Simulation summary

Pt2Ga in P63/mmc by r2SCAN => density of states within about 0.2 eV of the Fermi level 0.269 states/eV per atom
orthorhombic TaO2 in Fmm2, No. 42 by LDA => density of states within about 0.2 eV of the Fermi level 0.585 states/eV per atom, mean Fermi velocity 2.350 10⁵ m/s
monoclinic La4NiPt3Sn2 in Cm, No. 8, +2% biaxial strain in the (010) plane, other dimensions held by LDA (VWN) => density of states within about 0.2 eV of the Fermi level 0.735 states/eV per atom
cubic NbMoCo4 in F-43m, No. 216, on the lattice of MnNbCo4 by vdW-DF2 => density of states within about 0.2 eV of the Fermi level 2.044 states/eV per atom
rhombohedral SnSb3 in R-3m, No. 166, +2% uniaxial strain along [11-20], other dimensions held by r2SCAN => density of states within about 0.2 eV of the Fermi level 0.294 states/eV per atom, energy relative to the unstrained cell 3.048 meV/atom, uniaxial stress, positive in tension 1.585 GPa
orthorhombic Ti5Nb in Amm2, No. 38 by PBEsol => density of states within about 0.2 eV of the Fermi level 1.360 states/eV per atom
hexagonal TiCo7 in P-6m2, No. 187, -1.5% biaxial strain in the (0001) plane by r2SCAN (remark: doubtful) => density of states within about 0.2 eV of the Fermi level 0.916 states/eV per atom, spin polarisation near the Fermi level -69.59 %, largest spin moment on one atom 1.845 μB, energy relative to the unstrained cell 7.025 meV/atom, mean in-plane stress, positive in tension -6.600 GPa
monoclinic InBiS2 in C2/m, No. 12, at 3 GPa by HSE06 => density of states within about 0.2 eV of the Fermi level 0.108 states/eV per atom
cubic AuPbSb in F-43m, No. 216, on the lattice of AuSnSb by r2SCAN => density of states within about 0.2 eV of the Fermi level 0.246 states/eV per atom, mean Fermi velocity 7.082 10⁵ m/s
tetragonal CoPd3Ni4 in P4/mmm, No. 123 by PBEsol => density of states within about 0.2 eV of the Fermi level 1.409 states/eV per atom, spin polarisation near the Fermi level -73.08 %, largest spin moment on one atom 1.879 μB
L12 FePt3 in Pm-3m, No. 221, -0.8% biaxial strain in the (001) plane by r2SCAN (remark: not the ground state) => density of states within about 0.2 eV of the Fermi level 0.582 states/eV per atom, mean Fermi velocity 4.906 10⁵ m/s, spin polarisation near the Fermi level -12.79 %, largest spin moment on one atom 3.642 μB [experiment: unstrained FePt3 (Cu3Au type, Pm-3m): ordered moment 3.3 μB (for Fe, 0 K, saturation moment)]
cubic PtPdSi2 in Fm-3m, No. 225 by LDA => density of states within about 0.2 eV of the Fermi level 0.315 states/eV per atom, mean Fermi velocity 9.279 10⁵ m/s
hexagonal Ta2GaC in P63/mmc, No. 194, at 15 GPa by r2SCAN => density of states within about 0.2 eV of the Fermi level 0.320 states/eV per atom
trigonal PbBiTe3 in P-31m, No. 162, on the lattice of GeBiTe3 by rev-vdW-DF2 => density of states within about 0.2 eV of the Fermi level 0.255 states/eV per atom
FeCo2Ge in P4/mmm, -0.8% biaxial strain in the (001) plane by TM => density of states within about 0.2 eV of the Fermi level 0.501 states/eV per atom, mean Fermi velocity 3.647 10⁵ m/s, spin polarisation near the Fermi level -21.92 %, largest spin moment on one atom 2.744 μB
tetragonal Fe4IrPd3 in P4/mmm, No. 123 by r2SCAN => density of states within about 0.2 eV of the Fermi level 0.771 states/eV per atom, spin polarisation near the Fermi level -57.05 %, largest spin moment on one atom 3.306 μB